[r2SCAN] zincblende GaAs, Si_Ga–Mg_Ga center, charge 0, atom: As with 1 Si at 2.35 Å, 2 Ga at 2.46 Å and 1 Mg at 2.57 Å, 2.4 Å from the defect: As Bader charge q (ground state) = -1.01 e, Bader charge difference Δq of As (defective minus pristine crystal) = -0.34 e